HfMoCN [P-6], at 8 GPa | PBEsol | V/N 11.3 Å^3/atom
Rb2MoO4 [C2/m] | PBE | shortest O–neighbor distance in the first coordination shell 1.782 angstrom | longest O–neighbour distance in the first coordination sphere 1.787 angstrom
SnSiO4 [Cmmm], -0.5% biaxial strain in the (010) plane | HSE06@PBE | calculated band-gap energy 4.17 eV
AlVC$_2$ [#156], [0001] axis strained by +2%, remaining dimensions unchanged | PET-OMat-S (machine-learned potential) | E$_{strained}$ − E$_{unstrained}$ 3.214 meV per atom | tension-positive uniaxial stress 4.785 GPa
CoRhPt$_2$Cu$_2$ [#25], constrained to the CoRhNi$_2$Cu$_2$ lattice | PBEsol | magnetization M 0.41 μB per atom
CsRbI$_8$ [#7] | PET-MAD-S 1.6 (machine-learned potential) | V/N 47.2 Å^3/atom
BaSrGe$_2$O$_6$ [#123] | SevenNet-0 (machine-learned potential) | modulus of rigidity (Hill average) 99.12 GPa | aggregate Young's modulus Y (VRH) 243.9 GPa | c$_{11}$ 246.5 GPa | c$_{12}$ 104.4 GPa | c$_{13}$ 100.9 GPa | c$_{33}$ 249.9 GPa
cubic perovskite PbSnO$_3$ [#221], initial space group: Pm-3m | PBE | formation enthalpy -1.32 eV/atom